DFT results

initially bare TiN(100), after 11.2 exchanges per nm² of N for 2 O, one impact of a neutral 25 eV Ar atom, incident along the normal, on a line that passes 1.72 Å from O 0.4 Å above the top and 1.61 Å from O 0.2 Å above the top, slab at 0 K, at the moment of the greatest force on the projectile by r²SCAN+rVV10 on r²SCAN geometries (remark: not checked against measurements; one trajectory, not a mean) => E_pot relative to the resting slab plus the isolated projectile 13.08 eV
aqueous conversion of [Ba(C6H5O7)(H2O)5]⁻ (distorted dodecahedral, singlet, ligand bound by 1 alcohol OH and 2 carboxyl O, protonated at coordinated alcohol O) to [Ba(C6H5O7)(H2O)6]⁻ (capped square antiprismatic, singlet, ligand bound by 3 carboxyl O, protonated at alcohol O), balanced by liquid water; ligand, in any protonation state: citrate by ωB97M-V/SMD//B3LYP-D4 with no outer waters (remark: not checked against measurements) => standard free energy change ΔG° at 25 °C 32.2 kJ mol⁻¹
amorphous multicomponent oxide with In, Ga and Zn cations in a mole ratio of 4:1:1, O atom (neighbours Ga at 1.83 Å (which has 4 O), Zn at 1.95 Å (4 O), In at 2.08 Å (6 O); 1.52 Å from the defect) at an O vacancy (charge +2; the missing O was bonded to 2 In and 1 Ga; nearest metals Ga at 2.2 Å, In at 2.3 Å, In at 2.4 Å, Zn at 3.0 Å and In at 3.0 Å), 1 eV broadening, energy scale calibrated to ZnO's measured peak by LAK with a full core hole on r²SCAN geometries (remark: not checked against measurements; a learned potential made the glass; includes a lasting rearrangement of the glass) => O K-edge absorption cross section at the 1st of 4 peaks 1.07 Mb, cross section at the 2nd of 4 maxima in the O K-edge NEXAFS 0.98 Mb, O K-edge absorption cross section at the 3rd of 4 peaks 0.44 Mb, O K-edge XAS intensity at the top of peak 4 of 4 (as a cross section) 0.49 Mb
the reactant complex of the gas-phase ligand exchange Zr(N(CH3)2)4 + SiH2Cl2 → Zr(N(CH3)2)3Cl + SiH2ClN(CH3)2, singlet by PW6B95-D3(BJ)//ωB97X-D3(BJ) (remark: not checked against measurements) => 298 K enthalpy referenced to the isolated reactants -57.2 kJ mol⁻¹